{"compound": "Zn2NbTi9", "space_group": "P4/mmm", "method": "r2SCAN", "average DOS within approximately ±0.4 eV of the Fermi level [states/eV per atom]": 1.228}